DFT results

r²SCAN gives Ag2CdGeTe4 [I-42m, no. 121] (uniaxial strain ε = -3% along [100]) a calculated energy gap of 0.0 eV.

PBEsol predicts that Ca3ScAu4 [P4/mmm, no. 123] has a calculated energy gap of 0.0 eV.